DFT results

| formula | case | method | remark | result |
|---|---|---|---|---|
| bare W(110) surface | reaction Hf(NMe2)4 → C8H23HfN4* + H* (by C-H scission; Hf(NMe2)4 = tetrakis(dimethylamido)hafnium) at a full inhibitor layer of 3-hexyne (bound by hexyne → C6H9* + ½ H2; 3.4 per nm²), surface cell area 1.48 nm² | r2SCAN+rVV10 | an unconfirmed saddle | reacting C-H distance at the transition state 1.83 Å; reacting H-W distance at the transition state 1.94 Å; reacting C-W distance at the transition state 3.63 Å |
| bare Ru(0001) surface | reaction Ru(EtCp)2 → C14H17Ru* + H* (by C-H scission; Ru(EtCp)2 = bis(ethylcyclopentadienyl)ruthenium) at a full inhibitor layer of N,N-dimethylaniline (bound by PhNMe2 → C8H10N* + ½ H2; 1.9 per nm²), surface cell area 1.57 nm² | r2SCAN+rVV10 | - | reacting C-H distance at the transition state 1.66 Å; reacting H-Ru distance at the transition state 1.69 Å; reacting C-Ru distance at the transition state 2.34 Å |